Computed values

compound  symmetry  system  method  remark  formation energy from the elements [eV atom⁻¹]
ordered Na$_{0.5}$Li$_{0.5}$NbTe$_{2}$  P$\bar{3}$m1  -  r2SCAN meta-GGA  -  -0.78
Cr$_{2}$Co$_{2}$C  R$\bar{3}$m  -  DFT (PBEsol)  -  0.08
RbPbRhF6  F-43m  -  HSE06 hybrid DFT  -  -2.24
In4GaAs4Bi  R3m  -  SevenNet-0 (machine-learned potential)  -  -0.18
SrTiIrGa  F$\bar{4}$3m  -  SCAN  -  -0.22
ordered ZnS$_{0.25}$Se$_{0.75}$  P3m1  -  PET-OMat-S (machine-learned potential)  -  -0.73
SrGeF  R$\bar{3}$m  -  DFT-LDA  -  -2.35
Au$_{2}$InBS$_{4}$  I$\bar{4}$  -  PET-OMAD-S (machine-learned potential)  -  -0.22
Fe$_{2}$Ir$_{5}$Ni$_{2}$Si  P4/mmm  -  r2SCAN meta-GGA  doubtful: it includes the strain energy of another functional's geometry  0.07
TiLi  P4/nmm  -  PET-MAD-S 1.6 (machine-learned potential)  -  0.15
YNi$_{3}$Si$_{2}$  P6/mmm  -  DFT (PBEsol)  -  -0.79
K$_{2}$SnAs$_{2}$  Ibam  -  HSE06 hybrid DFT  doubtful: it includes the strain energy of another functional's geometry  -0.48
SmAuO$_{2}$  R$\bar{3}$m  -  r2SCAN meta-GGA  doubtful: it includes the strain energy of another functional's geometry  -2.22
TeAsBr  P3m1  -  SCAN+rVV10  -  -0.35
CaY$_{2}$Au$_{2}$AgIn$_{3}$  Imm2  -  DFT (PBEsol)  -  -0.69
Rb4RuO4  C2/m  -  vdW-DF-cx  doubtful: it includes the strain energy of another functional's geometry  -1.42
Ti$_{2}$CrRuN$_{4}$  P$\bar{6}$m2  -  r2SCAN-L  -  -0.74
ScInS$_{3}$  P2/m  -  DFT (PBEsol)  -  -0.95
AuPF6  Fm-3m  -  optB86b-vdW  doubtful: it includes the strain energy of another functional's geometry  -1.95
ordered Sn$_{1.5}$Si$_{2.5}$GeC$_{3}$  P3m1  -  TM  doubtful: it includes the strain energy of another functional's geometry  0.29
PbCd$_{5}$S$_{4}$Se$_{2}$  P3m1  -  BEEF-vdW  -  -0.61
CoPtNiSi6  P3m1  -  r2SCAN meta-GGA  -  -0.41
Pd2GeS6  C2/m  -  r2SCAN+D3(BJ)  -  -0.36
ordered Sn$_{0.5}$Ge$_{0.5}$InP$_{2}$  Fmm2  -  r2SCAN meta-GGA  -  -0.09
V$_{2}$S$_{3}$  R$\bar{3}$c  -  DFT (PBEsol)  -  -1.03
Ga$_{3}$PAsSb  P3m1  P3m1 order with 17% unlike pairs  PET-MAD-S 1.6 (machine-learned potential)  -  -0.34
ordered Ga$_{0.8}$Al$_{0.2}$P$_{0.4}$As$_{0.6}$  Imm2  -  r2SCAN meta-GGA  -  -0.51
Pb$_{2}$TiSnO$_{6}$  P4/mmm  -  MACE-MPA-0 (machine-learned potential)  -  -1.97
MoW$_{2}$S$_{8}$  P$\bar{3}$m1  -  HSE06+D3(BJ)  doubtful: it includes the strain energy of another functional's geometry  -0.16
SrYAuSe$_{3}$  Cmcm  -  HSE06 hybrid DFT  doubtful: it includes the strain energy of another functional's geometry  -1.66
Ti$_{5}$In$_{11}$  P4mm  -  DFT (PBEsol)  -  -0.15
La$_{2}$Rh$_{4}$FeBi$_{3}$  P$\bar{4}$m2  -  N12  not the ground state  -0.45